Calculated properties

The C-Mg pair (C_{Si}–Mg_{Si}) in 4H-silicon carbide (P6₃mc) (4H polytype, charge +1, Cs symmetry, local vibrational mode: the 4th highest of 4, mostly of atoms other than the defect's C, in a phonon gap) was studied in r²SCAN (remark: the ground state's spin is unsure), where its share of the mode's kinetic energy (on a C 1.43 Å from the defect's C) equals 0.28, its share of the mode's kinetic energy (on a nearby C, the higher in share of 2 such) equals 0.21, its share of the mode's kinetic energy (on a C 1.56 Å from the defect's C, the higher in share of 2 such) equals 0.07, its share of the mode's kinetic energy (on a C 1.56 Å from the defect's C, the lower in share of 2 such) equals 0.04, its share of the mode's kinetic energy (on a nearby Mg) equals 0.03 and its share of the mode's kinetic energy (on a nearby C, the lower in share of 2 such) equals 0.03.
Within r²SCAN, the O-Si pair (O_{P}–Si_{In}) in InP (indium phosphide) (charge 0, Cs symmetry, local vibrational mode: the 2nd highest of 8, an asymmetric P-Si-P stretch) is found to have a share of the mode's kinetic energy (on the defect's Si) of 0.63, a share of the mode's kinetic energy (on a P 2.30 Å from the defect's Si, the higher in share of 2 such) of 0.17, a share of the mode's kinetic energy (on a P 2.30 Å from the defect's Si, the lower in share of 2 such) of 0.17 and an angle of the motion from a ⟨110⟩ direction (for the defect's Si) of 0 degrees.
The As-B pair (As_{Ge}–B_{Ge}) in Ge (germanium) (at the measured lattice, charge 0, C3v symmetry, local vibrational mode: the highest of 2, 2-fold degenerate) was studied in r²SCAN, where its share of the mode's kinetic energy (on the defect's B) equals 0.93, its share of the mode's kinetic energy (on a Ge 2.16 Å from the defect's B, the highest in share of 3 such) equals 0.02, its share of the mode's kinetic energy (on a Ge 2.16 Å from the defect's B, the 2nd highest in share of 3 such) equals 0.02 and its share of the mode's kinetic energy (on a Ge 2.16 Å from the defect's B, the 3rd highest in share of 3 such) equals 0.02.
Within r²SCAN, the B-F pair (B_{Ga}–Fᵢ) in GaN (gallium nitride) (charge -1, C3v symmetry, local vibrational mode: the 7th highest of 7, in a phonon gap) is found to have a share of the mode's kinetic energy (on an N 1.63 Å from the defect's B, the higher in share of 2 such) of 0.04, a share of the mode's kinetic energy (on an N 1.63 Å from the defect's B, the lower in share of 2 such) of 0.04, a share of the mode's kinetic energy (on a nearby N, the 3rd highest in share of 3 such) of 0.02 and an angle of the motion from the c axis (for the defect's F) of 0 degrees.
Li replacing In (Li_{In}) in cubic indium oxide (charge 0, C2 symmetry, local vibrational mode: the highest of 3, mainly a stretch of O-O) was studied in r²SCAN, where its share of the mode's kinetic energy (on the defect's O) equals 0.50, its share of the mode's kinetic energy (on an O 1.51 Å from the defect's O) equals 0.50 and its angle of the motion from a ⟨110⟩ direction (for the defect's O) equals 5 degrees.